{"formula": "Li₇VAs₄", "sg": "C2/c", "xc": "DFT (PBE)", "theoretical gap between filled and empty bands at the mesh's k-points, which can be wider than the band gap (0 if under 0.1 eV) [eV]": 0.97}